We ran transition-state theory on HSE06-D3(BJ)//r2SCAN+rVV10 on MoCl5 adsorbed on a full inhibitor layer of acetic acid (bound by AcOH + OH* → C2H3O2* + H2O; 3.4 per nm²), less one molecule per cell, on a-SiO2 slab with 4.1 surface OH per nm² (10 Pa gas pressure, 1.45 nm² cell) (remark: not checked against measurements; one patch of a glass that a learned potential made; the slab has a lower form; with estimated vibrations) and found that its base-10 logarithm of the equilibrium fractional coverage of the intact adsorbate at 400 °C, without reactions is -5.5.